crystal & system & method & remark & computed Eg between filled and empty bands (doped supercell, sampled k-points) [eV] \\
\hline
F-43m phase of GaP with Ge-for-Ga substitution at 6.25% of the Ga positions (doping level 1.5×10²¹ cm⁻³) & periodic array of neutral dopants, at the undoped r2SCAN lattice, no spin-orbit coupling & HSE06 on r²SCAN geometries & not checked against measurements; a negative gap means that bands overlap; its carriers are neither clearly free nor bound & -0.323 \\